{"formula": "AuCu2Zn", "sg": "Pmmm", "xc": "r²SCAN", "volume [Å³ per atom]": 14}
{"formula": "SrB2C2", "sg": "I4/mcm", "xc": "GGA-PBEsol", "remark": "doubtful: the gap is so narrow that the bands may be inverted", "hole mass (harmonic mean over directions) [m_e]": 0.508}